First-principles data

compound; system; theory; remark; result
interstitial H in amorphous InGaZnO4 of low density (5.53 g/cm³); -; HSE06 (relaxed in HSE06); "a learned potential made the glass; not checked against measurements; in r2SCAN it would probably ionise first at some sites"; standard deviation of the minimum single-jump activation energy across sites (H hopping among metals, charge -1) 0.33 eV
non-crystalline In-Ga oxide of metal composition In:Ga = 2:1; "O atom (bonded to 4 In; 2.91 Å from the defect) at an O vacancy holding one H (charge -1; as H on metal; the missing O was bonded to 4 In; nearest metals In at 2.1 Å, In at 2.2 Å, In at 2.3 Å, In at 2.4 Å and Ga at 2.7 Å)"; r²SCAN; "such values missed their lab check; a learned potential made the glass; it may ionize in a larger cell; metals trap two of the electrons, and in HSE06 such forms are almost never as stable as charge +1"; "¹⁷O C_Q 3.48 MHz; EFG asymmetry parameter η 0.88"
pristine wurtzite ZnO(10-10); "C atom (in C6H18N3Zr; bonded to 3 H and N; one of 6 alike) of the adsorbed product of the step Zr(NMe2)4 → Zr(NMe2)3* + NMe2*, at a coverage of 0.75/nm²"; PBEsol ΔSCF on r²SCAN+rVV10 geometries; "its lab check passed, but had no case like this; the product may have lower forms"; BE(C 1s) relative to E_vac of the surface prior to adsorption (single-line experimental calibration) 291.19 eV
HfO2 in the antipolar Pbca structure, dual-substituted on the cation sublattice with 6.25% Ba and 12.5% Ta; fully relaxed, single Hf26Ta4Ba2O64 SQS; r²SCAN+rVV10; -; cell volume per cation 33.56 Å^3
the reaction CH3CH2CH2* → CH3CH2CH* + H* on Al-terminated D023-ZrAl3(110); -; rev-vdW-DF2; this method missed its lab check; Ea from the adsorbed reactant 1.27 eV
tetragonal (P42/nmc) HfO2 with Y on 6.25% of the cation sites and H on 3.12% of the anion sites; stress-free, one quasi-random Hf30Y2O62H2 cell; r²SCAN+rVV10; -; "mass density ρ 10.218 g cm⁻³; effective frequency of the polar phonons 158 1/cm"
the reaction Ir(acac)(CO)2(g) + B2H6(g) → Ir(s) + 3/2 C2H4(g) + 4 CO(g) + 1/2 H2(g) + 2 BH3(g); acac: acetylacetonate; RPBE//rev-vdW-DF2; this method missed its lab check, putting depositions too far uphill; "reaction energy (electronic) 6.07 eV; thermodynamic driving force as ΔG of reaction at 200 °C, each gas at 1 bar 1.10 eV; thermodynamic driving force as ΔG of reaction at 300 °C, each gas at 1 bar 0.20 eV; thermodynamic driving force as ΔG of reaction at 400 °C, each gas at 1 bar -0.69 eV"
cubic AlSb; Si in an interstitial position, defects of charge +2 at 1 × 10²⁰ cm⁻³, no scattering by free electrons or holes; PBEsol (partly with r²SCAN force constants) + T-matrix and Boltzmann transport; "the same calculation in r2SCAN missed its lab check on dopants that give free carriers; the defect's scattering is probably a little low"; "phonon heat conductivity at a temperature of 200 K 33.7 W m-1 K-1; phonon heat conductivity at a temperature of 400 K 18.0 W m-1 K-1; phonon heat conductivity at a temperature of 600 K 12.3 W m-1 K-1"